Compound; Symmetry; Case; Functional; Lowest optical-branch frequency at the BZ center (negative for an imaginary mode) [cm⁻¹]
hexagonal Ba2TlPCl2; P-6m2; under uniaxial strain of -2.25% in the [1-100] direction, other dimensions fixed; GGA-PBEsol; 28.41
monoclinic Sr2GaP2O8F2; P21/c; +1.5% (001) biaxial strain; PET-OMAD-S+D3(BJ) (machine-learned potential); 64.16
Zr2TaGe6; C222; -; MACE-MPA-0 (machine-learned potential); 96.66
trigonal KCdBiBr6; P312; -; PET-OMAD-S (machine-learned potential); 18.94